Simulation summary

ScAlN2 (P3m1), +1.5% uniaxial strain along [0001], other dimensions held; r2SCAN meta-GGA; strain energy: 1.816 meV per atom; σ_uniaxial (tensile > 0): 3.164 GPa
spinel magnesium gallate, +4.5% (001) biaxial strain; GFN1-xTB (tight binding); strain energy: 9.879 meV per atom; mean in-plane stress (negative in compression): 2.920 GPa
FeCoW2O8 (P2, no. 3), +1% (001) biaxial strain; MACE-MPA-0 (machine-learned potential); strain energy: 1.433 meV per atom; mean in-plane stress (negative in compression): 1.918 GPa
wurtzite magnesium telluride, -1.5% (0001) biaxial strain; DFT (PBE); strain energy: 3.060 meV per atom; mean in-plane stress (negative in compression): -0.934 GPa
Hf2TiVN4 (P4mm, no. 99), uniaxially strained by -2.4% along [100]; PET-OMat-S (machine-learned potential); strain energy: 6.935 meV per atom; σ_uniaxial (tensile > 0): -8.565 GPa
In3GaSbP3 (R3m, no. 160), -1.5% (0001) biaxial strain; DFT (PBE); strain energy: 4.433 meV per atom; mean in-plane stress (negative in compression): -1.779 GPa
TaWCo6 (P4/mmm, no. 123), +1.6% biaxial strain in (001), no Poisson relaxation; EAM (force field); strain energy: 8.088 meV per atom; mean in-plane stress (negative in compression): 6.375 GPa
SnSi3Ge4 (Amm2, no. 38), -3% (010) biaxial strain; DFT (PBEsol); strain energy: 18.52 meV per atom; mean in-plane stress (negative in compression): -3.664 GPa
tetragonal perovskite barium titanate, +1% biaxial strain in (100), no Poisson relaxation; rigid-ion Morse (force field) (remark: doubtful); strain energy: 2.772 meV per atom; mean in-plane stress (negative in compression): 3.366 GPa
MnFeCoNi (Pmm2), +0.8% biaxial strain in the (001) plane; DFT (PBEsol) (remark: doubtful); strain energy: 2.299 meV per atom
Hg2STe (P3m1, no. 156), -0.5% (0001) biaxial strain; WC; strain energy: 0.470 meV per atom; mean in-plane stress (negative in compression): -0.378 GPa
Fe3Co4Ni5 (Pmm2, no. 25), shear strain of +5.4% between the [001] and [010] directions; SevenNet-l3i5 (machine-learned potential); strain energy: 14.10 meV per atom; shear stress component: 7.674 GPa
CoNiSi4 (R-3m, no. 166), uniaxially strained by +0.75% along [11-20]; MACE-MPA-0 (machine-learned potential); strain energy: 0.433 meV per atom; σ_uniaxial (tensile > 0): 1.388 GPa
NbPtS4, free-standing 2D crystal, under an in-plane biaxial strain of +1.2%; DFT (PBE); strain energy: 2.157 meV per atom; mean normal membrane stress (tension positive): 0.912 N/m
B2 TaMo, shear strain of +5.4% between the [001] and [110] directions; EAM (force field); strain energy: 15.21 meV per atom; shear stress component: 5.437 GPa
CuAlC2O6 (R-3, no. 148), +1.5% biaxial strain in (0001), no Poisson relaxation; MACE-MPA-0 (machine-learned potential); strain energy: 4.042 meV per atom; mean in-plane stress (negative in compression): 4.290 GPa
HfZr2Ti2N5 (R3m, no. 160), +1.5% (0001) biaxial strain; MACE-MPA-0 (machine-learned potential); strain energy: 6.832 meV per atom; mean in-plane stress (negative in compression): 6.508 GPa
Cr3PtN (Pm-3m), +2.4% biaxial strain in the (111) plane; MACE-MPA-0 (machine-learned potential); strain energy: 10.51 meV per atom; mean in-plane stress (negative in compression): 5.973 GPa
Ta2Nb2AsP3 (C2, no. 5), uniaxially strained by +2% along [100]; DFT (PBE); strain energy: 7.018 meV per atom; σ_uniaxial (tensile > 0): 6.943 GPa
SnGe2SiO8 (C2, no. 5), -1.5% (100) biaxial strain; SevenNet-0 (machine-learned potential); strain energy: 0.830 meV per atom; mean in-plane stress (negative in compression): -0.548 GPa
Ti6GaAs (P-6m2), -1% biaxial strain in the (0001) plane; SevenNet-l3i5 (machine-learned potential); strain energy: 1.756 meV per atom; mean in-plane stress (negative in compression): -1.819 GPa
CoNi7Al8 (Pmmm), -0.5% biaxial strain in the (001) plane; MACE-MPA-0 (machine-learned potential); strain energy: 0.321 meV per atom; mean in-plane stress (negative in compression): -0.849 GPa
Ga7P3Sb4 (R3m, no. 160), uniaxially strained by +2% along [0001]; DFT (PBEsol); strain energy: 3.389 meV per atom; σ_uniaxial (tensile > 0): 2.287 GPa
Sr2Pd5Cd5 (P-6m2), +2.4% biaxial strain in the (0001) plane; DFT (PBE) (remark: doubtful); strain energy: 7.437 meV per atom
hafnium oxide (HfO2) (Pca2_1, no. 29), -0.75% (001) biaxial strain; CHGNet 0.3.0 (machine-learned potential); strain energy: 1.289 meV per atom; mean in-plane stress (negative in compression): -2.576 GPa
wurtzite indium arsenide, +2% (0001) biaxial strain; GFN1-xTB (tight binding); strain energy: 6.033 meV per atom; mean in-plane stress (negative in compression): 1.687 GPa
InGaAlAs3 (P3m1, no. 156), shear strain of +5.4% between the [0001] and [11-20] directions; GFN1-xTB (tight binding); strain energy: 2.808 meV per atom; shear stress component: 0.737 GPa
TiZrNTe2, sheet, +1.5% biaxial strain in its plane; MACE-MPA-0 (machine-learned potential); strain energy: 4.299 meV per atom; mean normal membrane stress (tension positive): 2.208 N/m
gallium nitride (GaN), +3% biaxial strain in (0001), no Poisson relaxation; PET-OMAD-S (machine-learned potential); strain energy: 26.74 meV per atom; mean in-plane stress (negative in compression): 11.69 GPa
BST50 (BaSrTi2O6) (Cm, no. 8), -1.5% strain along [010], no Poisson relaxation; SevenNet-0+D3(BJ) (machine-learned potential); strain energy: 2.587 meV per atom; σ_uniaxial (tensile > 0): -4.506 GPa
SnSi7C8 (R3m, no. 160), +2% strain along [11-20], no Poisson relaxation; PET-OMAD-S (machine-learned potential); strain energy: 5.544 meV per atom; σ_uniaxial (tensile > 0): 7.974 GPa
MgZn3O4 (P3m1, no. 156), -0.5% (10-10) biaxial strain; SevenNet-0+D3(BJ) (machine-learned potential); strain energy: 0.318 meV per atom; mean in-plane stress (negative in compression): -0.842 GPa